Within r2SCAN+rVV10, tetragonal ordered Mg₀.₂Hg₀.₈O (#119) is found to have a crystallographic density D_x of 9.39 g/cm^3, a formation energy ΔE_cp relative to the most competing phases of 193 meV/atom, a cohesive energy of 2.67 eV/atom and a total density of states (TDOS) at E_F of 0.06 per eV per atom.

tetragonal ordered Mg₀.₅Hg₀.₂₅Cd₀.₂₅S (#121) was studied in PBEsol, where its total magnetic moment per atom equals 0.00 Bohr magnetons per atom.

Within r2SCAN, Al2IrO6 (P42/mnm) is found to have a maximum local magnetic moment of 0.35 μ_B, a net magnetization of 0.00 T, a Fermi-level spin polarization magnitude of 0.00 % and a ferromagnetic stabilization energy relative to the lowest competing magnetic order of -14 meV per magnetic atom.

Within the study of adsorption in HSE06 (starting from r2SCAN+rVV10's structures), the rhombohedral RbTaI₆ (112̄0) surface (#148) is found to have a HSE06 adsorption energy of CO of -0.06 eV.

monoclinic K₆Si₂O₇ (#14) was studied in DD-RSH-CAM, where its calculated E_g equals 7.94 eV.

Within r2SCAN+rVV10, cubic Ag₃Sn₂Ge₃P₆ (#217) is found to have a calculated E_g of 0.29 eV.

the tetragonal BaAg₂Sn₂ (103) surface (#139) was studied in RPBE, where its RPBE-calculated nitrogen adsorption energy ΔE_N* equals 1.15 eV.

V_{Cu}⁰ in rhombohedral CuAu₄ (#166) was studied in r2SCAN, where its change in net magnetic moment per vacancy equals 0.00 μ_B.

orthorhombic Zr₄BN₂ (#65) was studied in r2SCAN, where its bulk modulus K equals 183 GPa.

Cᵢ in trigonal IrGe₄ (#152) was studied in r2SCAN, where its C–host binding energy for a single guest atom equals -2.16 eV, its relaxation volume of one C interstitial equals 9.0 Å³ and its C-induced change in net cell magnetic moment (one atom added) equals 0.00 μ_B.

BiAsTeSe2 (R3m) was studied in vdW-DF3-opt2, where its volume equals 27.5 Å^3/atom.

Within r2SCAN, against HSE06's band edges, interstitial Mg in BiScO3 (C2/c) is found to have an E_C − E_D of 0.93 eV and a min(E_T − E_V, E_C − E_T) for the deepest defect level of 0.93 eV.

Within r2SCAN, the tetragonal K₂MgF₄ (001) surface (#139) is found to have a specific surface energy of 0.23 J m-2.

tetragonal Mg₃TiIn₈Sn₄As₁₆ (#119) was studied in r2SCAN+rVV10, where its ΔH_f equals -0.35 eV/atom.

Within HSE06, Ba3SrTi4O12 (I4mm) (carriers: electrons) is found to have a smallest HSE06 direct gap between the first and second conduction bands near the band edge (up to 5 eV) of 0.35 eV.

The (013) surface of ZrRhP (Pnma) was studied in r2SCAN, where its WF equals 3.87 eV.

Within r2SCAN, monoclinic Re₂Fe₃Al₄ (#12) is found to have a volume of 13.4 Å^3/atom.

When Sn (grey, Fd-3m) is measured, the formation enthalpy is -2.09 kJ/mol (298 K, relative to white Sn). Within r2SCAN+rVV10, white tin (tin) (no spin) is found to have a ΔH_f of 0.07 eV/atom.

Within r2SCAN, tetragonal ZrZnGe₂ (#129) is found to have a volume of 17.2 Å^3/atom.

Within r2SCAN, orthorhombic Pt₂Al (#62) is found to have a volume of 14.6 Å^3/atom.

orthorhombic Cs₂CoSiO₄ (#36) was studied in r2SCAN+U (on a learned potential's structures, which DFT didn't relax again where its forces were small, with any size correction from that potential's own relaxations), where its diffusion barrier of interstitial copper along the most favourable path equals 0.745 eV.

monoclinic YMnTeO₆ (#15) was studied in r2SCAN+U, where its bulk modulus K equals 151 GPa.

Within r2SCAN, hexagonal YMg₂Cu₉ (#194) is found to have a ΔH_f of -0.17 eV/atom.

the tetragonal V₃B₂ (201) surface (#127) was studied in r2SCAN, where its WF equals 4.52 eV.

Within r2SCAN+rVV10, Clᵢ in monoclinic Hg₂CdTe₃ (#9) is found to have a relaxation volume of one Cl interstitial of 23.5 Å³ and a Cl-induced change in net cell magnetic moment (one atom added) of 0.00 μ_B.

Within r2SCAN+rVV10, orthorhombic CdBe₂S₃ (#43) is found to have a ΔH_f of -1.03 eV/atom.

Within r2SCAN, tetragonal La₃V₂N₆ (#139) is found to have an elongation of the equilibrium crystal habit of 1, an ECS flatness of 1.47, a Wulff area fraction of the main facet family of 37 %, a Wulff-averaged surface energy of 1.12 J m-2, a formation energy of a 5-nanometer particle of -1.404 eV/atom and a Wulff shape sphericity Ψ of 0.91.

Within r2SCAN+rVV10, monoclinic Zr₅As₂Te₄ (#12) is found to have a ΔH_f of -1.19 eV/atom.

Within r2SCAN+U+rVV10, monoclinic CoMoSeO₆ (#4) is found to have a maximum local magnetic moment of 2.61 μ_B, a net magnetization of 0.00 T and a ferromagnetic stabilization energy relative to the lowest competing magnetic order of -10 meV per magnetic atom.

monoclinic ordered CuGaTe₀.₅S₁.₅ (#5) was studied in HSE06, where its calculated minimum direct energy gap equals 1.81 eV, its calculated E_g^SOC equals 1.77 eV, its crystallographic density D_x equals 4.87 g/cm^3 and its formation energy ΔE_cp relative to the most competing phases equals 40 meV/atom.

monoclinic Zn₂Al₂S₅ (#5) was studied in r2SCAN, where its crystallographic density D_x equals 3.09 g/cm^3, its formation energy ΔE_cp relative to the most competing phases equals 16 meV/atom and its cohesive energy equals 3.90 eV/atom.

the rhombohedral TaNb₂C₂ (011̄5) surface (#166) was studied in r2SCAN, where its E_ad (intact H₂, r2SCAN) equals -0.29 eV.